CsCl-type HoHg(100)/hexagonal InN(10-10) interface by r2SCAN+rVV10 with HSE06 band edges (remark: this method failed a lab check: a barrier's change between two metals on one substrate; 4f levels left out) → Schottky barrier Φn -1.16 eV, Schottky barrier Φp 1.85 eV
Si(111) covered by YRh₂ by r2SCAN with HSE06 band edges (remark: this method failed its lab check) → Schottky barrier Φn 0.56 eV, Schottky barrier Φp 0.56 eV